Calculated properties

dangling-bond center Ga2In≡As• with added F near the interface of Al₂O₃-capped In₀.₅Ga₀.₅As(110), 1.0 Å into the In0.5Ga0.5As from interface 2, the lower (110) face of In0.5Ga0.5As against Al2O3
functional: HISS
remark: one site in one model; a lower structure may be missing; the passivant also bonds to other atoms; the passivant doesn't stay bonded at the defect; the defect moves or rebonds away from this site; the same calculation in HSE06 missed its lab check
energy of the 0/-2 transition level relative to the valence-band edge of In₀.₅Ga₀.₅As: 0.44 eV